We ran HISS on an O vacancy near the interface of orthorhombic HfO2(100) on amorphous SiO2 (4.5 Å deep on the o-HfO2 side of interface 1, site bound to 3 Hf) (remark: one site in one model; the same calculation in HSE06 missed its lab check) and found that its ε(+1/0) − E_VBM (orthorhombic HfO2) is 4.89 eV and its ε(0/-2) − E_VBM (orthorhombic HfO2) is 6.12 eV.
When a lanthanum atom occupying a zirconium lattice site next to an oxygen vacancy in monoclinic ZrO2 [No. 14] (charge +2, spin 1/2, on the O site with 3 Zr at a mean 2.09 Å, about C1 symmetry, nucleus: Zr with 7 O at 2.04 to 2.25 Å, 2.21 Å from the atom with the most spin) is calculated with PBEsol on HSE06 geometries (remark: the isotropic part lacks core polarization), the ⁹¹Zr dipolar hyperfine term T (A∥ = a_iso + 2T) is 0.38 MHz.
When rhodium impurity atoms dissolved in OsAl [No. 221] (chemical potentials bounded by the elemental phases or spontaneous vacancy formation, competing compounds not considered) is calculated with optB86b-vdW on r2SCAN geometries (remark: the same calculation in r2SCAN missed its lab check; this route is in doubt), the equilibrium activation energy for diffusion by the Al vacancy mechanism, relative to its most stable site (Os-rich limit) is 8.18 eV and the activation energy for Al-vacancy-mediated diffusion at equilibrium under Al-rich conditions, referenced to the most stable site is 10.39 eV.
We ran transition-state theory with Eckart tunneling on PBE0-D3(BJ)//ωB97X-D3(BJ) on the gas-phase reaction HfCpCl3 + Si(OH)(OSiH3)3 → Hf(OH)Cl3 + Si(OSiH3)3(cyclo[CHCHCHCHCH]) (second reactant: a molecular model of a lone silanol; surface modeled: silica) (remark: not checked against measurements; another of the model's groups binds in the highest saddle, which may lie too low) and found that its log10 k at 100 °C (high-pressure limit, k in cm³ molecule⁻¹ s⁻¹) is -34.6, its log10 k at 200 °C (high-pressure limit, k in cm³ molecule⁻¹ s⁻¹) is -31.3, its log10 k at 300 °C (high-pressure limit, k in cm³ molecule⁻¹ s⁻¹) is -29.1 and its log10 k at 400 °C (high-pressure limit, k in cm³ molecule⁻¹ s⁻¹) is -27.5.
We ran HSE06-D3(BJ)//r2SCAN+rVV10 on the etch step *TiF2 + HCl(g) → *TiF2-Cl + H (on 1 O) (HCl splitting its H-Cl bond) on fluorinated anatase TiO2(101) with 5.2 terminal and 5.2 bridging F per nm² (cell area 1.16 nm²) (remark: not checked against measurements) and found that its adsorption energy E_ads before reaction (negative = exothermic) is -0.21 eV, its reaction energy from separated reactants to product is 1.24 eV and its lowest-energy-product ΔE for the same dissociation, from separated reactants, bonding may differ from the equation is 0.90 eV.
When an O atom (bonded to 1 Ga and 3 Zn at 1.91 to 2.29 Å) in Ga-Zn-O in the amorphous phase (Ga:Zn at. ratio 1:1) (no defects, quench #3) is calculated with LAK on r2SCAN geometries (remark: such values missed their lab check; a learned potential made the glass), the ¹⁷O QCC (C_Q) is 3.69 MHz.
When Zr dopant on the Si lattice site at the positive (interstitial) Frank partial in Si [No. 227] (Burgers vector 1/3⟨111⟩, line along ⟨110⟩, fault plane (111), core structure: 5/7 ring, with every atom fourfold, one defect per 15.4 Å of line) is calculated with HSE06 on r2SCAN geometries (remark: not checked against measurements), the most stable charge state at the dislocation core with the Fermi level at mid-gap is 0.00 e, the thermodynamically stable defect charge state in bulk, midgap Fermi level is 0.00 e and the (+1/0) transition level above the bulk valence band maximum for the defect at the dislocation core is 0.25 eV.
When Nb on Ga's site in zinc-blende GaP [F-43m] (net spin 2 μB at charge 0 and 1 μB at charge -1) is calculated with DD-r2SCAN (remark: the spin is unsure; such barriers missed their lab check, and real ones can be far lower), the Marcus barrier for electron capture in charge state 0 is 0.01 eV.
We ran r²SCAN on a selenium atom occupying a sulfur lattice site next to a hydrogen interstitial defect in molybdenite (MoS2) [No. 194] (2H polytype, at the measured lattice, charge +1, C3v symmetry, atom: the defect's H, with 1 S as neighbours) and found that its Einstein frequency along the stiffest axis (all other atoms fixed) is 2422 cm-1, its second-highest vibrational wavenumber from the single-atom partial Hessian (all other atoms frozen) is 494 cm-1 and its single-atom vibrational frequency in the softest direction with all other atoms frozen is 481 cm-1.
When a magnesium atom occupying a gallium lattice site next to a tin atom occupying a gallium lattice site in wurtzite GaN (charge 0, atom: Sn with 4 N at 2.01 to 2.07 Å, part of the defect) is calculated with r²SCAN, the ground-state Bader charge of Sn is 1.99 e.
We ran B2GP-PLYP-D3(BJ)//ωB97X-D3(BJ) on the gas-phase ion-pair formation e⁻ + Cu(acac)(PMe3) → Cu(PMe3)⁺ + acac⁻ + e⁻ (acac: acetylacetonato) (remark: not checked against measurements) and found that its thermochemical threshold Eth(0 K) is 6.85 eV.
We ran HSE06 on a magnesium atom occupying an aluminum lattice site next to an yttrium atom occupying an aluminum lattice site in sapphire (Al2O3) (charge-state-specific ground-state geometry) (remark: the supercell may bias an open shell's anisotropy; not checked against measurements) and found that its slope of the defect formation energy versus biaxial strain in the (001) plane (tensile positive) for charge state 0 is -508 meV/%, its dE_f/dε for uniaxial stress ∥ [100] (ε > 0 in tension, q = 0, min. over orientations) is -216 meV/% and its highest slope of formation energy vs. tensile strain among defect orientations, uniaxial stress along [100], charge 0 is -150 meV/%.